| Crystal | System | Functional | Remark | Arithmetic mean of the energies at all O sites, relative to the lowest-energy form found, at charge +1 [eV] | Standard deviation of the energy over all O sites, charge +1 [eV] |
|---|---|---|---|---|---|
| H_i in a-InGaZnO4 (quench rate 3 K/ps) | 168-atom sample no. 7 | r2SCAN meta-GGA | a learned potential made the glass; not checked against measurements | 0.65 | 0.35 |